When Mg migration by the vacancy mechanism in ScAl (space group Pm-3m) (on Sc's site, paired with a vacancy of Sc, rich limits set by the pure elements or spontaneous vacancies, ignoring other compounds) is calculated with RPBE on r²SCAN geometries (remark: the same calculation in r2SCAN missed its lab check; the whole cell distorts, so it may depend on the cell's size; an upper bound; diffusion in real samples may be far faster), the Q with thermal equilibrium vacancies (Sc-rich limit) is 2.39 eV and the Q with thermal equilibrium vacancies (Al-rich limit) is 1.52 eV.